DFT-r2SCAN run on Fe6Ge2B(11-21) (No. 189) finished: surface energy = 1.73 J/m²
r2SCAN+rVV10 run on LaGe3 (R-3m) finished: elongation of the equilibrium shape = 1, flatness of the equilibrium shape = 1.17, share of the equilibrium shape on its main form of face = 27 %, mean surface energy of the equilibrium shape = 0.795 J/m², formation energy of a 5 nm particle = -0.370 eV per atom, sphericity of the equilibrium shape = 0.95
DFT-r2SCAN run on Pd8Au2Al (C2/m), (112) surface finished: work function = 5.12 eV
r2SCAN+rVV10 run on Ca2K2Si2O7 (No. 12) finished: formation energy = -3.02 eV per atom
DFT-r2SCAN run on CoSr2N2 (No. 139) finished: formation energy = -0.69 eV per atom
r2SCAN+rVV10 run on TcSn3Hg4Ag8Se16 (No. 8) (remark: the magnetic order is undecided) finished: largest atomic moment = 0.61 μB, magnetisation = 0.00 T, lead of parallel spins over the best other order = -1 meV per magnetic atom
DFT-HSE06 run on Sm2C2Te (No. 15) (remark: 4f levels left out) finished: calculated band gap = 0.00 eV
DFT-r2SCAN run on Cu2MgSiSe3S (Cm), (010) surface finished: surface energy = 0.60 J/m²
RPBE run on Fe2CoPt5 (Pbam), (041) surface finished: adsorption energy of O by RPBE = 0.41 eV, adsorption energy of CO by RPBE = -1.30 eV, adsorption energy of O less that of CO by RPBE = 1.70 eV
DFT-r2SCAN run on Ir2NiLa2 (No. 64) finished: density = 11.46 g/cm³, energy above competing phases = 17 meV/atom, cohesive energy = 6.00 eV/atom, states at Fermi level = 0.54 per eV per atom
the study of a defect (r2SCAN, against HSE06's band edges) run on Cu3Ag3P2S8 (No. 1), tungsten atom occupying a silver lattice site (W_Ag) finished: defect's formation energy in mid-gap, under the growth that favours it = 4.01 eV
DFT-r2SCAN run on MgY3O(111) (No. 221) finished: surface energy = 1.12 J/m²
G0W0 with spin-orbit coupling run on Bi2Pt2O7 (Fd-3m) finished: calculated band gap = 1.69 eV
r2SCAN+U+rVV10 run on CrAlO3 (No. 11) finished: bulk modulus = 165 GPa
r2SCAN+rVV10 run on AlHf4N3 (P63/mmc) finished: shear modulus = 138 GPa, Young's modulus = 339 GPa
DFT-r2SCAN run on Cu2ZnSiSeS3 (Pc) finished: density = 4.40 g/cm³, energy above competing phases = 11 meV/atom, cohesive energy = 3.78 eV/atom